## NbWMo2 in Immm, (100) surface, 7.9 Å film
HISS results
remark: doubtful: it includes the strain energy of another functional's geometry
surface energy γ: 3.97 J/m²